Within r2SCAN meta-GGA, KLaP2S6 (P21/c) (at 600 K) is found to have an ω at 50% κ_ph accumulation (100 nm grains) of 34 cm⁻¹ and an ω at 90% κ_ph accumulation (100 nm grains) of 68 cm⁻¹.
Within r²SCAN+rVV10, As3 Cd2 P1 Sn2 (C2) (T/K = 600) is found to have an ω at 50% κ_ph accumulation (100 nm grains) of 39 cm⁻¹ and an ω at 90% κ_ph accumulation (100 nm grains) of 104 cm⁻¹.
Within r2SCAN meta-GGA, Ga(IO3)3 (gallium iodate) (P6_3) (T/K = 300) is found to have an ω at 50% κ_ph accumulation (100 nm grains) of 42 cm⁻¹ and an ω at 90% κ_ph accumulation (100 nm grains) of 133 cm⁻¹.
Sr2Cu2TeO6Br2 (P21/c) (at 600 K) was studied in r2SCAN meta-GGA, where its ω at 50% κ_ph accumulation (100 nm grains) equals 65 cm⁻¹ and its ω at 90% κ_ph accumulation (100 nm grains) equals 280 cm⁻¹.
Ca2NH (calcium nitride hydride) (Fd-3m) (T/K = 600) was studied in r2SCAN meta-GGA, where its ω at 50% κ_ph accumulation (100 nm grains) equals 89 cm⁻¹ and its ω at 90% κ_ph accumulation (100 nm grains) equals 254 cm⁻¹.
O11 Pb1 Ta4 (R32) (T/K = 300) was studied in r2SCAN meta-GGA, where its ω at 50% κ_ph accumulation (100 nm grains) equals 88 cm⁻¹ and its ω at 90% κ_ph accumulation (100 nm grains) equals 293 cm⁻¹.
Within r2SCAN meta-GGA, Ba1 Co1 O1 S1 (Cmcm) (T/K = 300) is found to have an ω at 50% κ_ph accumulation (100 nm grains) of 63 cm⁻¹ and an ω at 90% κ_ph accumulation (100 nm grains) of 217 cm⁻¹.
Cu1 O14 S2 Te2 Tm2 (P-1) (T/K = 300) was studied in r2SCAN meta-GGA, where its ω at 50% κ_ph accumulation (100 nm grains) equals 53 cm⁻¹ and its ω at 90% κ_ph accumulation (100 nm grains) equals 290 cm⁻¹.